CsCl-type CaHg [Pm-3m, No. 221]
functional: r2SCAN
phonon-limited resistivity at 300 K: 11.0 μΩ cm

AlV3O9 [C2/c, No. 15]
functional: r2SCAN
electron Frohlich coupling: 4.50
mean longitudinal polar phonon: 90 meV

La4CuO7 [C2/m, No. 12], at a temperature of 300 K
functional: r2SCAN
lattice thermal conductivity within one 100 nm grain (a): 3.0 W/(m K)
lattice thermal conductivity within one 100 nm grain (b): 3.4 W/(m K)
lattice thermal conductivity within one 100 nm grain (c): 2.6 W/(m K)

CaMg2Sb2 [P-3m1, No. 164], free carriers (electrons)
functional: HSE06+SOC
Seebeck coefficient at 900 K (doping 1e+18 per cm³): -639 μV/K
Seebeck coefficient at 900 K (doping 1e+19 per cm³): -444 μV/K
Seebeck coefficient at 900 K (doping 1e+20 per cm³): -252 μV/K
Seebeck coefficient at 900 K (doping 1e+21 per cm³): -90 μV/K

Mg4CdS5 [I-4m2, No. 119]
functional: r2SCAN
remark: signs depend on the cell's orientation
piezoelectric strain coefficient (d15): -9.9 pC/N
piezoelectric strain coefficient (d31): -5.2 pC/N

indium vanadate-III, free holes
functional: HSE06+SOC
Seebeck coefficient at 900 K (doping 1e+18 per cm³): 829 μV/K
Seebeck coefficient at 900 K (doping 1e+19 per cm³): 631 μV/K
Seebeck coefficient at 900 K (doping 1e+20 per cm³): 434 μV/K
Seebeck coefficient at 900 K (doping 1e+21 per cm³): 248 μV/K

neodymium oxysulfide [P-3m1, No. 164]
functional: r2SCAN
rms displacement along one axis at 0 K (Nd): 0.031 Å
rms displacement along one axis at 0 K (O): 0.055 Å
rms displacement along one axis at 0 K (S): 0.049 Å

BaGdO2 [R-3m]
functional: r2SCAN
mean phonon frequency (Ba): 105 cm-1
mean phonon frequency (Gd): 126 cm-1
mean phonon frequency (O): 317 cm-1

yttrium scandate [Imma, No. 74]
functional: r2SCAN
energy of formation: -3.79 eV/atom

Ag2Nb4O11 [Cc, No. 9]
functional: r2SCAN
vibrational free energy (50 K): 62 meV/atom
vibrational free energy (100 K): 60 meV/atom
vibrational free energy (200 K): 47 meV/atom
vibrational free energy (298 K): 27 meV/atom
vibrational free energy (600 K): -71 meV/atom
vibrational free energy (1000 K): -256 meV/atom

Se2S [C2]
functional: r2SCAN+rVV10
switching barrier upper bound: 191 meV/atom
polar well depth upper bound: 191 meV/atom
non-polar reference's energy above the crystal: 191 meV/atom

Al2AsP [I-42d, No. 122], at a temperature of 600 K
functional: r2SCAN
lattice thermal conductivity: 19 W/(m K)
isotopically pure lattice thermal conductivity: 19 W/(m K)
lattice thermal conductivity in 100 nm grains: 8.5 W/(m K)
lattice thermal diffusivity: 11 mm²/s
isochoric heat capacity: 1.83 MJ/(m³ K)
heat capacity weighted anharmonic linewidth percent of frequency: 0.89